When Mg₂ZnMnO₄ (space group No. 121) (temp. 300 K) is calculated with r²SCAN+U, the cubic forces at classical thermal displacements percent of harmonic is 20, the four phonon percent of heat carrying phonons scattering is 7 and the tunnelling percent of conductivity is 1.
When BaNiCo₃O₈ (space group No. 166) is calculated with DFT-HSE06, the electronic permittivity is 6.41, the refractive index is 2.53, the birefringence is 1.124, the reflectance below the gap is 0.188 and the electronic polarisability is 27.1 Å³ per formula unit.